Computed values

transition-state theory on optB88-vdW//r2SCAN+rVV10 run on dried a-SiO₂ substrate with strained Si exposed at the surface and free OH at 1.4 groups/nm², tetrakis(dimethylamido)hafnium adsorbed on a full inhibitor layer of aniline (bound by aniline → C6H6N* + H*; 1.4 per nm²), 1.45 nm² supercell (remark: not checked against measurements; one patch of a glass that a learned potential made; the slab has a lower form; with estimated vibrations) finished: Arrhenius activation energy of molecular desorption (250 °C) = 1.97 eV, log10 of the rate constant of molecular desorption in s⁻¹ (150 °C) = -1.2, log10 of the rate constant of molecular desorption in s⁻¹ (250 °C) = 3.3, log10 of the rate constant of molecular desorption in s⁻¹ (350 °C) = 6.4